Computed values

Crystal & System & Theory & Remark & −E_ads, relative to the free atom (positive for stable adsorption) [eV] \\
\hline
one Sn adatom on the H-saturated 4H-SiC(0001) surface, a single H on each topmost Si atom & adsorption only, no surface reaction & r2SCAN+rVV10 & this method missed its lab check & 0.51 \\
a single Mg adatom on bare β-Mo2N(001) & unreacted with the surface & DFT-PBEsol & the same calculation in r2SCAN+rVV10 missed its lab check & 1.84 \\
a single Fe adatom on Pt(111) & unreacted with the surface & r2SCAN+rVV10 & this method missed its lab check; includes a change of the slab's own moment; the program warned about an electronic state & 4.68 \\
single Pd adatom on uncoated RuO2(110) & adsorption only, no surface reaction & DFT-PBEsol & the same calculation in r2SCAN+rVV10 missed its lab check; the slab's magnetism may be an artefact & 2.50 \\